Calculated properties

According to r²SCAN+rVV10//rev-vdW-DF2, the dissociation of adsorbed CH3CH(CH3)NCHCHNC(CH)CH3 into adsorbed CH3CH(CH3)NCCHNC(CH)CH3 and H on the Al/Co-terminated CoAl(110) surface (remark: not checked against measurements; the program warned about an electronic state; the slab's lower magnetic state isn't used) has an energy change of the surface reaction, each species adsorbed on its own of -0.56 eV.